Simulation summary

Task: estimate the WC result for Ni$_5$Co$_2$Fe [Cmmm, No. 65].
Answer: density of states N(E) averaged over approximately E$_F$ ± 0.4 eV 1.198 states/eV per atom, DOS spin polarization near E$_F$ -63.72 % and max. atomic spin moment m$_s$ 2.668 Bohr magnetons